GFN1-xTB (tight binding) run on ordered In0.25Ga0.75N [Cm] finished: cell volume per atom = 13.9 Å³ per atom
LDA run on MoAs [P63/mmc] finished: cell volume per atom = 15.6 Å³ per atom